## hexagonal NiCu (P6̄m2), pressurized to 5 GPa
MACE-MPA-0 (machine-learned potential) results
V/N: 11.0 A^3/atom